{"compound": "baddeleyite-type hafnium(IV) oxide", "system": "complex of Y incorporated on the Hf sublattice and W incorporated on the Hf sublattice, charge -1, spin 1, about C1 symmetry, nucleus: Hf with 7 O at 2.05 to 2.25 Å, 3.41 Å from the atom with the most spin", "method": "r2SCAN on HSE06 geometries", "N↑ − N↓ in the atom's Voronoi cell [electrons]": 0.006}